Simulation summary

## monoclinic Lu2Te4O11 (space group C2/c)
hybrid DFT (HSE06) results
HSE06 electron DOS mass: 6.00 m_0
Nv*K* (electrons, HSE06): 3.1
minimum eigenvalue of the electron effective mass tensor at the HSE06 level: 2.05 m_0
me* (HSE06, heaviest direction): 5.00 m_0
minimum vertical separation between the two lowest conduction bands near the CBM (HSE06): 0.02 eV
assured HSE06 conduction-band complexity factor: 3.1